CPb2O6 (C2)
functional: DFT (PBEsol)
average Pb-site bond length (4 nearest neighbors): 2.171 Å